{"compound": "ZnGa3Al12", "space_group": "P4/mmm", "system": "N_i×, 32-atom supercell, elemental reference states", "method": "r²SCAN+D3(BJ)", "remark": "doubtful: it includes the strain energy of another functional's geometry", "defect formation energy [eV]": -0.65}
{"compound": "ScBiFe2O6", "space_group": "Amm2", "system": "Sc_Fe×, 30-atom supercell, elemental reference states", "method": "r²SCAN", "remark": "not the ground state", "defect formation energy [eV]": -5.15}